Calculated properties

| crystal | space group | system | method | remark | γ$_{surf}$ [J/m²] |
|---|---|---|---|---|---|
| cubic Mg$_2$AuAg | No. 225 | (110) surface, 6.9 Å film | EAM (force field) | - | 0.7 |
| Sc8PdCu2 | C2/m | (110) surface, 8.9 Å film | r2SCAN | - | 1.5 |
| tetragonal Pb$_3$Sn$_2$SSe$_4$ | No. 139 | (100) surface, 6.4 Å film | r2SCAN+rVV10 | - | 0.7 |
| tetragonal LaFeSi$_3$ | No. 107 | (100) surface, 4.1 Å film | PBEsol | - | 1.5 |
| orthorhombic Hg$_3$SeTe$_2$ | No. 44 | (010) surface, 13.6 Å film | PBEsol | - | 0.2 |
| orthorhombic Mg$_2$SSe | No. 59 | (100) surface, 7.5 Å film | TPSS | doubtful: it includes the strain energy of another functional's geometry | 0.8 |
| tetragonal vanadium digermanide (VGe$_2$) | No. 139 | (100) surface, 9.7 Å film | optPBE-vdW | doubtful: it includes the strain energy of another functional's geometry | 1.7 |
| tetragonal ZnAl$_3$ | No. 123 | (110) surface, 4.0 Å film | PET-OMat-S (machine-learned potential) | - | 0.9 |
| CrMoCN | P3m1 | (11-20) surface, 5.6 Å film | LDA | doubtful: it includes the strain energy of another functional's geometry | 2.9 |
| rhombohedral Fe$_4$PtNi$_3$ | No. 160 | (11$\bar{2}$0) surface, 6.4 Å film | EAM (force field) | - | 2.0 |
| tetragonal AuCu$_2$ | No. 141 | (001) surface, 23.0 Å film | EAM (force field) | - | 1.3 |
| tetragonal CaCo$_2$As$_2$ | No. 129 | (100) surface, 6.1 Å film | optPBE-vdW | doubtful: it includes the strain energy of another functional's geometry | 1.0 |